Simulation summary

rev-vdW-DF2//r²SCAN+rVV10 predicts that SnCl4 on Si(100)-(2×1) where every dimer carries one OH on one atom and one H on the other, the OH always on the same side of the row (associative (non-dissociative) adsorption at 0.85 nm⁻²) (remark: not checked against measurements; at best metastable, as a reacted form is lower in r2SCAN+rVV10) has a ΔE_ads (negative means binding) of -0.71 eV.

r²SCAN+rVV10//rev-vdW-DF2 gives RuCl3 adsorbed on the (100) facet of RuAl with Al as the terminating layer (remark: the same calculation in rev-vdW-DF2 missed its lab check; a bond is so stretched that an adsorbate may be little more than its pieces; some starts fell apart, so it may be short-lived) a binding energy to the surface (negative if bound) of -5.59 eV and a formation energy w.r.t. Ru(s) + HCl(g) + H2(g) of -3.24 eV.

ωB97M-V//r²SCAN+rVV10 gives toluene adsorbed on α-cristobalite SiO2(101) with 4.9 single silanols per nm² (associative (non-dissociative) adsorption at 0.61 nm⁻²) (remark: the same calculation in r2SCAN+rVV10 missed its lab check) a ΔE_ads (negative means binding) of -0.68 eV.

RPBE//rev-vdW-DF2 gives Rh(acac)(cod) adsorbed on Rh(111) precovered with 0.6 acac per nm² (1.57 nm² cell, acac: acetylacetonate, cod: 1,5-cyclooctadiene) (remark: the same calculation in rev-vdW-DF2 missed its lab check on clean surfaces) a binding energy to the surface (negative if bound) of 0.68 eV and a ΔE_ads relative to the clean surface (positive = weaker adsorption) of 0.18 eV.

optB88-vdW//rev-vdW-DF2 predicts that Ir(EtCp)(chd) adsorbed on Ir(111) precovered with 1.2 (EtCp) per nm² (1.61 nm² cell, chd: 1,3-cyclohexadiene) (remark: the same calculation in rev-vdW-DF2 missed its lab check on clean surfaces) has a binding energy to the surface (negative if bound) of -1.20 eV and a ΔE_ads relative to the clean surface (positive = weaker adsorption) of 0.19 eV.

optB88-vdW//rev-vdW-DF2 predicts that the cyclo-CH(SiCl3)CHCHCHCH adsorption structure on NiSi(111) with Ni/Si surface termination (remark: the same calculation in rev-vdW-DF2 missed its lab check) has a binding energy to the surface (negative if bound) of -1.90 eV and a formation energy with HCl(g), SiH4(g), CH4(g) and H2(g) as reference species of 1.42 eV.

r²SCAN+rVV10 predicts that HF/NiO(100), clean surface (associative (non-dissociative) adsorption at 0.73 nm⁻²) (remark: not checked against measurements; no Hubbard U; at best metastable, as a reacted form is lower in r2SCAN+rVV10) has a ΔE_ads (negative means binding) of -0.72 eV.

r²SCAN+rVV10//rev-vdW-DF2 predicts that Al/Sc-terminated Al3Sc(111) with adsorbed Al(C2H5)3 (remark: the same calculation in rev-vdW-DF2 missed its lab check) has a binding energy to the surface (negative if bound) of -1.47 eV and a formation energy w.r.t. Al(s) + CH4(g) + H2(g) of 3.41 eV.

rev-vdW-DF2//r²SCAN+rVV10 predicts that NH2 adsorbed on hydroxylated wurtzite ZnO(0001) with 5.6 bridging OH per nm² (associative (non-dissociative) adsorption at 0.92 nm⁻²) (remark: not checked against measurements; the gap nearly closes, so it's sensitive to the cell and method; the slab has an unscreened polarization field) has a ΔE_ads (negative means binding) of -1.10 eV.

r²SCAN+rVV10 predicts that H2/monolayer MoS2, freestanding (associative (non-dissociative) adsorption at 0.72 nm⁻²) (remark: not checked against measurements) has a ΔE_ads (negative means binding) of -0.03 eV.

r²SCAN+rVV10 gives SiF4 on H-terminated 4H-SiC(0001), all top-layer Si dangling bonds capped by H (associative (non-dissociative) adsorption at 1.02 nm⁻²) (remark: not checked against measurements) a ΔE_ads (negative means binding) of -0.18 eV.

rev-vdW-DF2//r²SCAN+rVV10 gives HF adsorbed on fluorinated bixbyite Y2O3(111), with 9.3 F per nm² (coverage 0.52 per nm², intact) (remark: not checked against measurements; one of several forms of this termination; at best metastable, as a reacted form is lower in r2SCAN+rVV10) a ΔE_ads (negative means binding) of -0.76 eV.

optB88-vdW//rev-vdW-DF2 gives SiH3OH adsorbed on the (110) facet of Mo5Si3 with Si as the terminating layer (remark: the same calculation in rev-vdW-DF2 missed its lab check) a binding energy to the surface (negative if bound) of -1.24 eV and a formation energy (gas-phase references: H2O, SiH4, H2) of -1.93 eV.

optB88-vdW//rev-vdW-DF2 gives CH2CO on Co(0001) (remark: the same calculation in rev-vdW-DF2 missed its lab check) a binding energy to the surface (negative if bound) of -1.35 eV and a formation energy (gas-phase references: CH4, H2O, H2) of 2.43 eV.

RPBE gives O* on clean W(110) (adsorbate loading of 0.88 per nm²) (remark: the same calculation in r2SCAN+rVV10 missed its lab check) a ΔE_ads (negative means binding) of -6.75 eV and an energy of adsorption from half an isolated O2 molecule of -3.85 eV.

r²SCAN+rVV10 predicts that NEt3 adsorbed on Ru(0001), with a quarter layer of O in hcp hollows (2×2) (associative (non-dissociative) adsorption at 0.99 nm⁻²) (remark: not checked against measurements) has a ΔE_ads (negative means binding) of -1.23 eV.